DFT results

## C-type Sc₂O₃, F_O–F_O, minimum-energy configuration at every charge state
HSE results
remark: not checked against measurements
relaxation volume in charge state 0: 5.3 Å3
biaxial strain coefficient of the defect formation energy ((001) plane, tensile positive), lowest value over all orientations, charge state 0: -90 meV/%
upper bound over defect orientations of the formation energy change per unit tensile biaxial strain in the (001) plane, defect charge 0: -27 meV/%
rate of change of the formation energy with uniaxial-stress tensile strain along [110], q = 0, lowest value over orientations: -58 meV/%
strain sensitivity of the defect formation energy under [110] uniaxial tensile stress, signed maximum over orientations (q = 0): -8 meV/%